Computed values

According to r²SCAN+rVV10, europium chromium oxide (Eu2CrO4) in I4/mmm, tetragonal has a volume of 13 Å^3/atom.
According to r²SCANh, GaN4PZn2 in Pc, monoclinic has a volume of 11 Å^3/atom.
At the r²SCAN+rVV10 level, rubidium thallium sulfide (Rb2Tl8S5) in C2/m, monoclinic shows a volume of 32 Å^3/atom.
According to r²SCAN+U, barium strontium cobalt oxide (BaSrCo2O6) in P-6m2, hexagonal has a volume of 13 Å^3/atom.
At the PBE level, cerium chromium tantalum oxide (CeCrTaO6) in Cm, monoclinic shows a volume of 13 Å^3/atom.
At the r²SCANh level, LiBaNbSe4 in I-4 shows a volume of 31 Å^3/atom.
According to r2SCAN, Gd4C2H2Se in P63/mmc has a volume of 17 Å^3/atom.
At the r2SCAN level, calcium copper oxide (Ca2Cu2O5) in Cmcm, orthorhombic shows a volume of 12 Å^3/atom.
According to r²SCAN+rVV10, KNa2Cl7 in I4/mmm has a volume of 30 Å^3/atom.
According to PBE, Rb3AlO3 in C2/m has a volume of 20 Å^3/atom.
At the r2SCAN level, lithium silver oxide (LiAgO2) in Cmme, orthorhombic shows a volume of 11 Å^3/atom.
According to r²SCAN+rVV10, tantalum dioxyfluoride in Cmcm, orthorhombic has a volume of 12 Å^3/atom.